Computed values

At the MACE-MPA-0+D3(BJ) (machine-learned potential) level, the (010) surface of La2NiTiO6 (P21/c) (11.1 Å film) shows a surface formation energy of 1.38 J m⁻².
According to PET-OMat-S (machine-learned potential), a (1 0 0) slab of InPdZr6 (I4/mmm) (slab thickness = 6.6 Å) has a surface formation energy of 1.39 J m⁻².